Computed values

crystal & space group & case & method & remark & γ_surf [J/m^2] \\
\hline
FePt2Ni & I-4m2 & (100) surface, 7.4 Å film & HISS & doubtful: it includes the strain energy of another functional's geometry & 1.8 \\
(11-20) ZnHfN2 surface & P3m1 & 6.5 Å slab & HSE12 & doubtful: it includes the strain energy of another functional's geometry & 1.6 \\
(100) SrMgZn surface & P4/nmm & 9.0 Å slab & HSE03 & doubtful: it includes the strain energy of another functional's geometry & 0.6 \\
(001) Ti2Rh surface & I4/mmm & 19.4 Å slab & PET-OMat-S (machine-learned potential) & - & 2.3 \\
HfNbTi2C4 & Cm & (010) surface, 6.3 Å film & DFT-HSE06 & doubtful: it includes the strain energy of another functional's geometry & 3.7 \\
(001) orthorhombic perovskite scandium chromite surface & - & 5.0 Å slab & DFT-PBEsol & not the ground state & 1.7 \\
(100) Ta4MoC4 surface & I4/m & 13.8 Å slab & DFT-PBEsol & - & 2.9 \\
GeS2 & Fdd2 & (100) surface, 9.2 Å film & WC & doubtful: it includes the strain energy of another functional's geometry & 0.4 \\
HfRhNiZn & I-4m2 & (100) surface, 10.1 Å film & DFT-r2SCAN & - & 2.1 \\
(100) MgPb2SSe2 surface & Imm2 & 6.1 Å slab & vdW-DF3-opt2 & doubtful: it includes the strain energy of another functional's geometry & 0.8 \\
(001) Ir2Rh surface & Immm & 4.0 Å slab & r²SCAN+SOC & doubtful: it includes the strain energy of another functional's geometry & 3.2 \\
CsSnSb & P63mc & (11-20) surface, 6.7 Å film & WC & doubtful: it includes the strain energy of another functional's geometry & 0.3 \\
MnCo4 & I4/m & (110) surface, 7.7 Å film & r²SCAN+rVV10 & - & 2.8 \\
BaSrMgAs2 & Cmc21 & (010) surface, 17.3 Å film & DFT-r2SCAN & - & 0.7 \\
(110) VWGe4 surface & C2/m & 6.1 Å slab & DFT (LDA) & doubtful: it includes the strain energy of another functional's geometry & 1.9 \\
(010) CsZnInP2 surface & C2/m & 8.3 Å slab & DFT (LDA) & doubtful: it includes the strain energy of another functional's geometry & 0.6 \\
TiWNi2Si2 & P21/m & (010) surface, 7.2 Å film & DFT-PBEsol & - & 2.9 \\
CaZrO3 & R-3 & (0001) surface, 10.1 Å film & HSE12s & doubtful: it includes the strain energy of another functional's geometry & 0.9 \\
(10-11) Co3Ge2 surface & R-3m & 8.3 Å slab & DFT-PBEsol & - & 1.8 \\
CaRh2GaGe & I4mm & (100) surface, 8.3 Å film & r²SCAN+SOC & doubtful: it includes the strain energy of another functional's geometry & 1.6 \\
(110) ScZrAl surface & I4mm & 11.1 Å slab & DFT-r2SCAN & - & 1.6 \\
(100) SrRuRhP2 surface & I-4m2 & 5.9 Å slab & DFT-HSE06 & doubtful: it includes the strain energy of another functional's geometry & 1.5 \\
V8Mo & I4/mmm & (101) surface, 11.3 Å film & N12 & doubtful: it includes the strain energy of another functional's geometry & 2.9 \\
(110) ordered Hf0.5Ti0.5Ag surface & P4mm & 9.4 Å slab & r²SCAN+SOC & doubtful: it includes the strain energy of another functional's geometry & 1.7 \\